Formula, Case, Functional, Remark, ¹⁷⁷Hf isotropic hyperfine parameter a_iso [MHz], Axial hyperfine constant b of hafnium-177 with A∥ = a + 2b [MHz]
baddeleyite-type hafnium oxide, "tungsten substitutional on hafnium (WHf), charge +1, spin 1/2, about C1 symmetry, nucleus: Hf with 7 O at 2.03 to 2.23 Å, 3.92 Å from the atom with the most spin", DD-PBE0 on HSE06 geometries, hardly checked against measurements for such a metal; the isotropic part lacks core polarization, 5.67, 0.36